DFT results

the ClFeO₂Sr (010) surface (C2/m) (film 7.8 angstroms in thickness) was studied in HSE12s (remark: not the ground state), where its magnetic moment equals 1.0 Bohr magnetons per atom.
CoHfNiZn (F-43m) was studied in DFT-r2SCAN, where its cell volume per atom equals 13 Å3/atom.
In the lab, bulk Rh2O3 (III, Pbca) shows a band gap of 1.2 eV. The (100) surface of Rh2O3 (Pbcn) (14.5 Å film) was studied in SCAN+rVV10, where its computed minimum direct band gap equals 1.022 eV.
the CuNi (100) surface (Pnma) (film 3.5 angstroms in thickness) was studied in DFT-HSE06 (remark: doubtful), where its workfunction equals 4.5 eV.
The (0001) surface of Fe3As (P63/mmc) (10.5 Å film) was studied in DFT-PBEsol, where its workfunction equals 4.7 eV.
Within RS-DDH, a C_O center (site 4 of 4) in andalusite (Al₂O₅Si) (1 out of 20) is found to have a computed E_gap (HOMO-LUMO) of 4.369 eV.
Al₃Ti₂Zr₃ (C2) was studied in MACE-MPA-0 (machine-learned potential), where its formation energy equals -0.3 eV/atom.
CoNi2RuCu3 (Imm2) was studied in DFT-r2SCAN, where its cell volume per atom equals 12 Å3/atom.
Within r²SCAN+D3(BJ), AsOF (P21/c) (remark: doubtful) is found to have an a-axis length of 4.979 Å and a unit-cell edge length c of 9.246 Å.
As measured, Ni2SnTi (Fm-3m) has a = 6.09 Å (L2_1) and a density of 8.35 g/cm³ (AlCu2Mn type, powder, X-ray density). Within DFT-r2SCAN, full-Heusler Ni₂SnTi is found to have an a-axis length of 6.067 Å, a density ρ of 8.447 g/cm^3, an average distance from each atom to its closest neighbor of 2.627 Å and a shortest interatomic distance of 2.627 Å.
Within rVV10, a sheet of MoTe₄V (Cm) (layer count 1) is found to have a cleavage energy of 0.5 J/m2.
Within DFT-HSE06, Au₃LuPd (Cm) is found to have a computed Eg of 0.0 eV.
Within vdW-DF-C09, CaCs₂SSe₃Zn₂ (Cm) is found to have a formation energy of -1.4 eV/atom.
Within DFT-r2SCAN, a Mn_Fe center in FeLiO₃ (R-3) (1 out of 8) (remark: doubtful: two programs disagree under PBEsol) is found to have a ΔE_sub of -1.1 eV.
Within DFT-r2SCAN, a neutral Al-on-Zn antisite in Ti2ZnAl3 (P63/mmc) (36-atom cell) (remark: doubtful: the result may have an error that comes from the set-up or the analysis) is found to have an average outward displacement of the defect's nearest neighbors of 0.051 Å.
Within WC, FeO₆RuSr (P312) (remark: doubtful: the gap is so narrow that the bands may be crossed or inverted) is found to have a computed Eg of 0.1 eV.
Ag₂Au₃CuIn₄Sn₂ (Fmm2) was studied in DFT-r2SCAN, where its cell volume per atom equals 22 Å3/atom.
A Cl_Te center (site 1 of 4) in Cd₅Hg₃Se₄Te₄ (Pm) (1 out of 8) was studied in MS-B86bl (remark: doubtful: it includes the strain energy of another functional's geometry), where its ΔE_sub equals 0.1 eV.
The (10-10) surface of delafossite AgAlO2 (R-3m) (4.2 Å film) was studied in r²SCAN+rVV10 (remark: doubtful: it includes the strain energy of another functional's geometry), where its surface energy per unit area equals 2.7 J/m2.
InScYZn (F-43m) was studied in PET-OMat-S (machine-learned potential) (remark: without LO-TO splitting), where its highest-frequency Γ mode without LO–TO splitting equals 177 cm⁻¹.
the Mo₄NbW₂ (100) surface (I4mm) (film 7.9 angstroms in thickness) was studied in PET-OMAD-S (machine-learned potential) (remark: doubtful: the cell's symmetry or starting geometry may have kept it from a lower structure), where its surface energy per unit area equals 3.7 J/m2.
the MnRh₂Zr (110) surface (Fm-3m) (film 6.6 angstroms in thickness) was studied in DFT-HSE06, where its computed Eg equals 0.0 eV.
Within DFT-PBEsol, the (11-20) surface of NaCd4As3 (R-3m) (8.9 Å film) is found to have a workfunction of 4.4 eV.
Within DFT-r2SCAN, a neutral Al vacancy (9-fold site) in BaPtAl6 (P4/mmm) (32-atom cell) is found to have a D(E) averaged from about 0.4 eV below to about 0.4 eV above EF of 0.339 states/eV per atom.
A neutral v_I center (2-fold site) in a sheet of I₃Y (32-atom supercell) was studied in DFT-r2SCAN, where its electron affinity (EA) equals 3.7 eV.
Within vdW-DF-cx, Ag₂Ca₃Zn (Cmmm) is found to have a D(E) averaged from about 0.4 eV below to about 0.4 eV above EF of 0.710 states/eV per atom.
the Cr₂Mn₃V (110) surface (P4/mmm) (film 9.9 angstroms in thickness) was studied in DFT-r2SCAN, where its surface energy per unit area equals 3.2 J/m2.
The (100) surface of BaAl2S4 (I422) (15.3 Å film) was studied in DFT-HSE06, where its electron affinity (EA) equals 2.4 eV.
AlGaSSe (P-3m1) was studied in HSE06+D3 (remark: doubtful: the cells may differ in a second way, such as a distortion that only some of them made, so their differences needn't come from the stated change), where its average spacing between adjacent layers equals 8.096 Å.
Within DFT-PBEsol, a neutral Zn_Ca center in Ca₂Ga₃Ir₄Zn (P-4m2) (30-atom supercell) is found to have an average outward displacement of the defect's nearest neighbors of -0.046 Å and a maximum host-atom displacement of 0.871 Å.
Within DFT-r2SCAN, a Bi_V center (site 2 of 3) in O₈SnV₃ (P2) (1 out of 6) is found to have a ΔE_sub of 4.3 eV.
the Ba₄Ca₅Sr₄ (101) surface (I4/m) (film 5.5 angstroms in thickness) was studied in DFT-PBEsol, where its D(E) averaged from about 0.2 eV below to about 0.2 eV above EF equals 1.539 states/eV per atom.